Calculated properties

When a surface Ge atom (bonded to 3 Ge, and to Ga of the adsorbate; 0.3 Å below the adsorbate-free surface's top heavy atom) beside reacted GaMe3 (split into C2H6Ga (on Ge) and CH3 (on Ge)) on clean Ge(100)-p(2×2) surface with asymmetric dimers (adsorbate coverage of 0.78 per nm²) is calculated with r²SCAN+rVV10 (remark: other products may be lower), the length of the shortest germanium–germanium bond is 2.46 Å, the Ge-Ge bond length (max) is 2.51 Å and the Ge–Ga bond length to the adsorbate is 2.41 Å.